At the r2SCAN level, a neutral Li interstitial in Cs2PaF7 in C2/c (40-atom cell) shows a calculated largest gap near EF of 4.565 eV and a calculated gap between the highest occupied and lowest unoccupied levels of 0.016 eV.

According to HSE12s, La4CuO7 in C2/m has a density of states N(E) averaged over approximately EF ± 0.4 eV of 0.044 states/eV per atom.

At the MACE-MPA-0 (machine-learned potential) level, Cd4SnS5 in I4/mmm shows a volume of 21.6 Å³/atom.

According to r2SCAN+SOC, an Al_Si center in AuAg2SiSe4 in I-42m (substituted fraction x = 1/4) has a density of states N(E) averaged over approximately EF ± 0.4 eV of 0.494 states/eV per atom.

According to r2SCAN, the (001) surface of Cu2ZrS3 in C2/m (12.8 Å film) has an E_vac − E_VBM of 4.77 eV.

At the WC level, a sheet of V3S2 shows a work function of 4.35 eV.

According to LDA, Pd7In in Fm-3m has a density of states N(E) averaged over approximately EF ± 0.4 eV of 1.215 states/eV per atom.

According to PBEsol, a Pd_Co center in CoAu2AgIn in P3m1 (substituted fraction x = 1/6) has a density of states N(E) averaged over approximately EF ± 0.4 eV of 0.742 states/eV per atom, a spin polarisation near the Fermi level of -47.97 %, a total magnetization of the cell of 7.009 μ_B and a largest atomic spin magnetic moment of 1.420 μ_B.

At the r2SCAN level, Ba3CaO4 in Pm-3m shows a bulk modulus B of 81 GPa.

According to HSE06, the (001) surface of K2UO4 in I4/mmm (13.2 Å film) has an E_vac − E_VBM of 4.79 eV.

According to HSE06, a (100) slab of NaAg2Cl3 in I4/mmm (5.8 Å slab) has an E_vac − E_VBM of 6.27 eV.

At the r2SCAN+D3(BJ) level, a neutral P_As center (site 1 of 2) in Nb8As3P5 in Cmm2 (supercell of 32 atoms) shows a density of states N(E) averaged over approximately EF ± 0.4 eV of 0.242 states/eV per atom.

At the optB88-vdW level, the (100) surface of SrHN in I4mm (9.4 Å film) shows an EA of 1.78 eV.

According to SevenNet-l3i5 (machine-learned potential), RhSbO4 in P2_1/c has a volume of 11.7 Å³/atom.

At the HSE06 level, Bi on the Al site (11-fold site) in Cu₂Al₃ in No. 164 (substitution level 1/18) shows a density of states N(E) averaged over approximately EF ± 0.4 eV of 0.238 states/eV per atom.

At the EAM (force field) level, the (100) surface of Au3Ag4 in C2/m (12.3 Å film) shows a surface energy of 1.16 J m-2.